DFT results

- m-HfO2 (-101) slab in vacuum (P21/c, 8 cation layers), surface loading of 1 HF for every 35 Å² of each face: HSE06 on r2SCAN+rVV10 geometries (remark: not checked against measurements; sensitive to the arrangement of H) absolute vacuum-level difference between the two surfaces 0.00 eV, ΔIP vs. bare film (bulk VBM reference, mean of both surfaces) 0.72 eV